First-principles data

Task: estimate the DFT-HSE06 result for the Zn_{Mg} defect in tetragonal Mg2MoPd9 [No. 123] (1 in every 8 substituted).
Answer: energy of substitution 0.6 eV